Simulation summary

GaInSeTe, two-dimensional crystal, double layer, interlayer rotation 180°, Se at the Te top site
functional: PBE0@PBE
computed bandgap energy: 1.42 eV